Calculated properties

rhombohedral ScAlN2 [R-3m], in the InAlN2 lattice
functional: GGA-PBEsol
static permittivity: 42

tetragonal hafnium oxide [P42/nmc], uniaxial [100] strain of +1.6%
functional: LDA
static permittivity: 55
measured: unstrained HfO2 (phase not stated): static permittivity 25 (bulk value)

tetragonal AlGa4As5 [I-4]
functional: GGA-PBEsol
remark: doubtful
static permittivity: 15

LiI [Fm-3m], at 3 GPa
functional: GGA-PBEsol
static permittivity: 10
measured: LiI (Fm-3m) at ambient pressure: static permittivity 16.904 (300 K)

tetragonal ZrTiCo2Bi2 [P-4m2], in the ZrTiCo2Sb2 lattice
functional: BLYP
remark: doubtful
static permittivity: 33

monoclinic barium disulfide [C2/c], ε_biax = +3% in the (001) plane, all other strains zero
functional: GGA-PBEsol
static permittivity: 11

w-boron nitride [P63mc], uniaxial [11-20] strain of -3%
functional: GGA-PBEsol
static permittivity: 7
measured: unstrained BN (phase not stated): static permittivity 4.2 (ceramic, at 60 Hz)

trigonal W2S3Se [P3m1], P = 3 GPa
functional: PBE+D3(BJ)
static permittivity: 13